Ba2TeO3 [Imm2, no. 44] was studied in r2SCAN+rVV10, where its density equals 6.24 g/cm³ and its cohesive energy equals 4.81 eV/atom.
CuCsS [Cmcm, no. 63] was studied in GGA-PBE, where its volume equals 38.9 Å³ per atom.